First-principles data

According to HLE16, Cs₂SCl₄Br₂ (I4/mmm, no. 139) has a reciprocal of the direction-averaged inverse hole effective mass of 3.011 m₀.
According to DFT-r2SCAN, Cs₃K₂AgSb₂ (R-3m, no. 166) (biaxial ε∥ = -1.2%, (10-10) plane) (remark: doubtful) has a reciprocal of the direction-averaged inverse hole effective mass of 1.221 m₀.
According to rev-vdW-DF2, PbO (Cmce) (on the lattice of SnO) has a reciprocal of the direction-averaged inverse hole effective mass of 1.490 m₀.
At the r²SCAN+rVV10 level, CSe (Pnma) (remark: doubtful) shows a reciprocal of the direction-averaged inverse hole effective mass of 2.006 m₀.
According to r²SCAN+rVV10, ordered BaZr₀.₇₅Ti₀.₂₅O₃ (P4/mmm, no. 123) (at 2 GPa) (remark: doubtful) has a reciprocal of the direction-averaged inverse hole effective mass of 1.452 m₀.
At the r²SCAN-L level, Sc₃InGa₂N₆ (Amm2, no. 38) (remark: doubtful) shows a reciprocal of the direction-averaged inverse hole effective mass of 0.652 m₀.
According to MS2, half-Heusler TiPtGe (biaxial ε∥ = +2.4%, (110) plane) has a reciprocal of the direction-averaged inverse hole effective mass of 0.620 m₀, a total energy per atom referenced to zero strain of 15.88 meV atom⁻¹ and a half-trace of the in-plane stress tensor (compression negative) of 6.066 GPa.
At the r²SCAN+D4 level, C₆H₅FN₂ (P-1, no. 2) (at 6 GPa) (remark: doubtful) shows a reciprocal of the direction-averaged inverse hole effective mass of 3.234 m₀.
According to DFT-PBEsol, SrRhO₆I (P312, no. 149) has a reciprocal of the direction-averaged inverse hole effective mass of 2.672 m₀.
According to r²SCAN+D3(BJ), δ-oxovanadium(V) phosphate (+2% axial strain along [001] at fixed cross-section) has a reciprocal of the direction-averaged inverse hole effective mass of 4.381 m₀.
At the DFT-PBEsol level, Pb5SnS3Te3 (P3m1) (+2.4% uniaxial strain along [0001], other dimensions held) (remark: doubtful: the gap is so narrow that the bands may be inverted) shows a reciprocal of the direction-averaged inverse hole effective mass of 0.217 m₀.
At the DFT-r2SCAN level, La₂C₂P₄ClF (Pm, no. 6) (remark: doubtful: the gap is so narrow that the bands may be inverted) shows a reciprocal of the direction-averaged inverse hole effective mass of 0.298 m₀.